tetragonal Cu2MgSr2 in P4/mbm | r²SCAN | average Sr Bader charge 1.24 e | average Mg Bader charge 0.23 e | average Cu Bader charge -1.36 e
tetragonal Al2Ni2Y in P4/nmm | r²SCAN | average Y Bader charge 1.72 e | average Ni Bader charge -2.20 e | average Al Bader charge 1.34 e
monoclinic Pd2CuRb3F9 in C2/m | r²SCAN+U | average Rb Bader charge 0.91 e | average Cu Bader charge 1.42 e | average Pd Bader charge 1.29 e | average F Bader charge -0.75 e
Sc3Mg3PtSi2 in P-62m | r²SCAN | average Sc Bader charge 1.53 e | average Mg Bader charge 1.52 e | average Pt Bader charge -3.88 e | average Si Bader charge -2.63 e
tetragonal Al8Cu4Gd in I4/mmm | r²SCAN | average Gd Bader charge 1.28 e | average Cu Bader charge -1.46 e | average Al Bader charge 0.57 e
Ni2PdSb6 in P-31m | r²SCAN | average Ni Bader charge -0.36 e | average Pd Bader charge -0.48 e | average Sb Bader charge 0.20 e
rhombohedral niobium disulphide in R-3m | r²SCAN+rVV10 | average Nb Bader charge 1.83 e | average S Bader charge -0.92 e
monoclinic AlPd2Ba2 in C2/c | r²SCAN | average Ba Bader charge 1.13 e | average Pd Bader charge -1.50 e | average Al Bader charge 0.75 e